modified-fluorite RuO2(001) slab, d_slab = 4.8 Å by DFT-PBEsol -> mean distance to the closest neighbouring atom 1.866 Å, separation of the film's two opposite outermost atomic planes 3.745 Å, minimum distance between any two atoms 1.833 Å
Mg2AsI(11-20) slab in #160, d_slab = 8.9 Å by DFT-PBE -> mean distance to the closest neighbouring atom 2.609 Å, separation of the film's two opposite outermost atomic planes 7.434 Å, minimum distance between any two atoms 2.469 Å
PdS2(010) slab in #61, d_slab = 5.6 Å by DFT-PBEsol -> mean distance to the closest neighbouring atom 2.157 Å, separation of the film's two opposite outermost atomic planes 4.249 Å, minimum distance between any two atoms 2.099 Å
Te(0001) slab in #152, d_slab = 6.0 Å by DFT-r2SCAN -> mean distance to the closest neighbouring atom 3.104 Å, separation of the film's two opposite outermost atomic planes 3.260 Å, minimum distance between any two atoms 3.104 Å
Ta2O5(010) slab in #65, d_slab = 6.6 Å by DFT-PBE -> mean distance to the closest neighbouring atom 1.940 Å, separation of the film's two opposite outermost atomic planes 4.551 Å, minimum distance between any two atoms 1.893 Å
beta-PbO, 2D slab, 2-layer stack by PBE+D3(BJ) -> mean distance to the closest neighbouring atom 2.251 Å, thickness t measured between outermost atomic centres 8.644 Å, average interlayer spacing 5.918 Å
YPtGa3(100) slab in #119, d_slab = 8.1 Å by DFT-PBEsol -> mean distance to the closest neighbouring atom 2.610 Å, separation of the film's two opposite outermost atomic planes 6.947 Å, minimum distance between any two atoms 2.453 Å
HfTaTe4 in #10, 2D slab, 2-layer stack by r2SCAN+D3(BJ) -> mean distance to the closest neighbouring atom 2.819 Å, thickness t measured between outermost atomic centres 10.40 Å, average interlayer spacing 6.811 Å
BaSrGa3Al(11-20) slab in #156, d_slab = 8.8 Å by DFT-PBEsol -> mean distance to the closest neighbouring atom 2.810 Å, separation of the film's two opposite outermost atomic planes 6.861 Å, minimum distance between any two atoms 2.517 Å
orthorhombic MgSiN2(100) slab, d_slab = 10.6 Å by DFT-PBE -> mean distance to the closest neighbouring atom 1.789 Å, separation of the film's two opposite outermost atomic planes 9.056 Å, minimum distance between any two atoms 1.650 Å
TiGeSi(110) slab in #22, d_slab = 4.3 Å by DFT-PBE -> mean distance to the closest neighbouring atom 2.517 Å, separation of the film's two opposite outermost atomic planes 3.292 Å, minimum distance between any two atoms 2.503 Å
WMoN2(100) slab in #44, d_slab = 4.3 Å by DFT-PBEsol -> mean distance to the closest neighbouring atom 2.077 Å, separation of the film's two opposite outermost atomic planes 2.682 Å, minimum distance between any two atoms 2.040 Å
W2S3Se in #8, 2D slab, 2-layer stack by PBE+D3(BJ) -> mean distance to the closest neighbouring atom 2.428 Å, thickness t measured between outermost atomic centres 9.503 Å, average interlayer spacing 6.192 Å
PtNiSi2(010) slab in #26, d_slab = 11.5 Å by DFT (LDA) -> mean distance to the closest neighbouring atom 2.291 Å, separation of the film's two opposite outermost atomic planes 10.15 Å, minimum distance between any two atoms 2.239 Å
Sc3InN4(100) slab in #139, d_slab = 6.8 Å by DFT-r2SCAN -> mean distance to the closest neighbouring atom 2.221 Å, separation of the film's two opposite outermost atomic planes 4.593 Å, minimum distance between any two atoms 2.177 Å
rutile MgF2(100) slab, d_slab = 9.3 Å by DFT-PBEsol -> mean distance to the closest neighbouring atom 1.950 Å, separation of the film's two opposite outermost atomic planes 8.930 Å, minimum distance between any two atoms 1.905 Å